At the r²SCAN with HSE06 band edges level, Al replacing Ge in MgGeO3 ilmenite (growth conditions giving the lowest defect formation energy) (remark: further charges may be stable) shows a formation energy (E_F = E_g/2) of 0.63 eV.
At the DD-RSH-CAM level, a Cd vacancy in rhombohedral CdGa4P4S (R3m) (remark: further charges may be stable) shows an E(+2/-1) - E_VBM of 0.15 eV and an E_CBM - E(+2/-1) of 2.36 eV.
At the r²SCAN+rVV10 level, Ag(111) on LiGaO2(100) (remark: this method failed a lab check: a work of adhesion's change between two substrates) shows an interface separation energy of 0.63 J/m^2 and a W_adh (upper limit 2 × metal surface energy) of 0.63 J/m^2.
According to r²SCAN+SOC, LiNbO3-type FeScO3 has a magnetocrystalline anisotropy coefficient of -0.035 MJ/m³ and a MAE of -0.012 meV per magnetic atom.
According to r²SCAN+rVV10, InSbS2 (R-3m) has a visible light transmission (VLT) through a 10 nm film of 38 %.
At the r²SCAN+rVV10 level, monoclinic sodium calcium iridium chloride (Na2CaIrCl8) (P2/m) shows a V_zz(Ir) of -31.6 ×10²¹ V/m², a η of the EFG at Ir of 0.26, an Ir quadrupolar coupling magnitude of 623 MHz and a highest NQR transition frequency for Ir of 315 MHz.
According to r²SCAN+SOC, monoclinic potassium copper manganese telluride (K2Cu2MnTe4) (C2/m) has an orbital magnetic moment of copper with spins along [0.84 0 1] of 0.002 μB, an orbital magnetic moment of manganese with spins along [0.84 0 1] of 0.053 μB and a Mn orbital magnetic moment (spin quantization axis along b) of 0.038 μB.
According to r²SCAN+rVV10 with HSE06 band edges, Fm-3m PbTe(100) on I-4 ZnGa2S4(100) (remark: this method missed its lab check) has a barrier height for electrons going from ZnGa2S4 to PbTe of -1.40 eV.